Calculated properties

Hf3B4 (Immm)
functional: r²SCAN
highest phonon energy: 91 meV

ZnGa2SiAs4 (I-42m), temp. 300 K
functional: r²SCAN
frequency below which heat is carried (50%): 52 cm-1
frequency below which heat is carried (90%): 108 cm-1

MnZr4(PO4)6 (R-3)
functional: r2SCAN+U
isochoric specific heat at 298 K: 0.578 J/(g K)

Ca2BiF (P21/c)
functional: r2SCAN+rVV10
mean on site force constant (Ca): 83 N/m
mean on site force constant (Bi): 70 N/m
mean on site force constant (F): 92 N/m

Mo5As4 (I4/m)
functional: r²SCAN
rms displacement along one axis at 298 K (Mo): 0.059 Å
rms displacement along one axis at 298 K (As): 0.064 Å

Rb4SnO4 (P-1)
functional: r²SCAN
highest polar longitudinal frequency: 647 cm-1

MgZn3S4 (I-42m)
functional: r²SCAN
electron Frohlich coupling: 0.625
electron polaron binding: 28 meV
electron polaron mass: 0.25 m_e
hole Frohlich coupling: 1.27
hole polaron binding: 58 meV
hole polaron mass: 1.3 m_e

calcite LuBO3, temp. 300 K
functional: r²SCAN
lattice thermal conductivity within one 100 nm grain (a): 5.4 W/(m K)
lattice thermal conductivity within one 100 nm grain (b): 5.4 W/(m K)
lattice thermal conductivity within one 100 nm grain (c): 4.9 W/(m K)